DFT (LDA) predicts that Sn3CdS2Se2 (space group R-3m, #166) (ε_biax = +0.5% in the (0001) plane) has a strain normal to the (0001) plane of -0.594 %.
rev-vdW-DF2 gives GeY2Sb2Te7 (space group P3m1, #156) (ε_biax = +1.5% in the (0001) plane) a strain normal to the (0001) plane of -1.217 %.
DFT-PBE gives Mg4As2O9 (space group P-3c1, #165) (ε_biax = -3.6% in the (0001) plane) a strain normal to the (0001) plane of 1.717 %.
DFT-PBE gives VTaN2 (space group P3m1, #156) (ε_biax = -3% in the (0001) plane) a strain normal to the (0001) plane of 2.293 %.
DFT-PBEsol predicts that Sc2YN3 (space group P-3m1, #164) (ε_biax = -4.5% in the (0001) plane) has a strain normal to the (0001) plane of 2.209 %.
DFT-PBEsol gives Bi3Sb5 (space group R3m, #160) (ε_biax = -1.5% in the (0001) plane) a strain normal to the (0001) plane of 1.657 %.
DFT-PBE gives Sn3Ti5 (space group P63/mcm, #193) (ε_biax = -2.4% in the (0001) plane) a strain normal to the (0001) plane of 1.128 %.
PBE+D3(BJ) gives Ga4TeSe3 (space group P3m1) (+1% biaxial strain in the (0001) plane) a strain normal to the (0001) plane of -0.712 %.
DFT-PBE gives MoHfN2 (space group P-3m1, #164) (ε_biax = -1.5% in the (0001) plane) a strain normal to the (0001) plane of 0.748 %.
PBE+D3(BJ) predicts that ordered GaTe0.5Se0.5 (space group R3m, #160) (ε_biax = -2.25% in the (0001) plane) has a strain normal to the (0001) plane of 1.579 %.
DFT-PBEsol gives FeSc6Sb2 (space group P-62m, #189) (ε_biax = -3% in the (0001) plane) a strain normal to the (0001) plane of 2.983 %.
DFT-r2SCAN gives SnSi5 (space group P3m1, #156) (ε_biax = -2.4% in the (0001) plane) a strain normal to the (0001) plane of 1.033 %.
DFT-PBEsol predicts that AlGa2ScO6 (space group R3, #146) (ε_biax = -0.75% in the (0001) plane) has a strain normal to the (0001) plane of 0.590 %.
DFT-r2SCAN predicts that Zr4WC5 (space group R-3m) (+2% biaxial strain in the (0001) plane) has a strain normal to the (0001) plane of -1.148 %.
PBE+D3(BJ) gives ReZrS4 (space group P-6m2, #187) (ε_biax = -0.5% in the (0001) plane) a strain normal to the (0001) plane of 0.090 %.
DFT-PBEsol predicts that Co4SiGe3 (space group R3) (+1% biaxial strain in the (0001) plane) has a strain normal to the (0001) plane of -0.692 %.
rev-vdW-DF2 predicts that GeSb2S2Te2 (space group R3m, #160) (ε_biax = +3% in the (0001) plane) has a strain normal to the (0001) plane of -3.271 %.
DFT-PBE gives GaInPSb (space group P3m1, #156) (ε_biax = +2% in the (0001) plane) a strain normal to the (0001) plane of -0.883 %.
DFT-PBE predicts that hexagonal LaCl3 (ε_biax = +1.2% in the (0001) plane) has a strain normal to the (0001) plane of -1.021 %.
DFT (LDA) gives ZnGeN2 (space group R3m) (+0.8% biaxial strain in the (0001) plane) a strain normal to the (0001) plane of -0.427 %.
rev-vdW-DF2 gives Si3H (space group P-3m1, #164) (ε_biax = -1% in the (0001) plane) a strain normal to the (0001) plane of 0.628 %.
DFT-PBEsol gives Ni3Mn3AsP2 (space group P-6, #174) (ε_biax = +1.2% in the (0001) plane) a strain normal to the (0001) plane of -1.370 %.
DFT (LDA) gives In2Sc2YN5 (space group R3m, #160) (ε_biax = +0.8% in the (0001) plane) a strain normal to the (0001) plane of -0.453 %.
DFT-r2SCAN predicts that Ta5MoN6 (space group P-6m2) (-1.2% biaxial strain in the (0001) plane) has a strain normal to the (0001) plane of 0.525 %.